Simulation summary

Ni5 Rh3 in I-4m2, neutral vacancy on the Ni sublattice (V_Ni) (next to 6 Ni and 6 Rh), 32-atom cell | DFT-PBEsol | near-Fermi-level density of states (DOS, window half-width ≈ 0.4 eV) 1.654 states/eV per atom | spin polarization around the Fermi energy -19.35 % | net spin magnetization integrated over the cell 15.86 μ_B | highest spin moment of any atom 0.731 μ_B
Sn5TeSe5 in P-1, neutral Se-on-Sn antisite (site 1 of 3), 33-atom cell | r2SCAN+SOC | near-Fermi-level density of states (DOS, window half-width ≈ 0.4 eV) 0.375 states/eV per atom
Ge3 Sr5 in I4/mcm, Ge-site In (In_Ge) (8-fold site), 1 in 12 | DFT-HSE06 | near-Fermi-level density of states (DOS, window half-width ≈ 0.4 eV) 0.477 states/eV per atom
Al2 C2 Hf1 Ti3 in P3m1, Ti-site Mg (Mg_Ti) (site 3 of 3), 1 in 12 | DFT-PBEsol | near-Fermi-level density of states (DOS, window half-width ≈ 0.4 eV) 0.458 states/eV per atom
ordered Ta3W0.5Mo0.5 in I4/mmm | DFT-PBEsol | near-Fermi-level density of states (DOS, window half-width ≈ 0.4 eV) 1.071 states/eV per atom
Cu2 Sc5 in C2/c | DFT-r2SCAN | near-Fermi-level density of states (DOS, window half-width ≈ 0.4 eV) 0.911 states/eV per atom
Mn1 Ru1 Sc1 Si2 in I-4m2 | DFT-PBEsol | near-Fermi-level density of states (DOS, window half-width ≈ 0.4 eV) 0.525 states/eV per atom | spin polarization around the Fermi energy -10.05 % | highest spin moment of any atom 2.455 μ_B
Nb2GaC MAX phase | optB88-vdW | near-Fermi-level density of states (DOS, window half-width ≈ 0.4 eV) 0.425 states/eV per atom
Mg1 Y1 Zn4 in P6/mmm, neutral vacancy on the Y sublattice (V_Y), 36-atom cell | MS-PBEl | near-Fermi-level density of states (DOS, window half-width ≈ 0.4 eV) 0.445 states/eV per atom
L12 Ni3Fe in Pm-3m, Re substituting for Ni, 1 in 24 | DFT-HSE06 | near-Fermi-level density of states (DOS, window half-width ≈ 0.4 eV) 0.215 states/eV per atom | spin polarization around the Fermi energy 20.50 % | highest spin moment of any atom 3.521 μ_B
Mo1 Si4 Ti1 W2 in Pmm2, W-site Nb (Nb_W) (site 3 of 4), 1 in 8 | HSEsol | near-Fermi-level density of states (DOS, window half-width ≈ 0.4 eV) 0.331 states/eV per atom
Ba3 Cu3 Si2 in R-3m, neutral vacancy on the Ba sublattice (V_Ba) (14-fold site), 32-atom cell | DFT-PBEsol | near-Fermi-level density of states (DOS, window half-width ≈ 0.4 eV) 0.358 states/eV per atom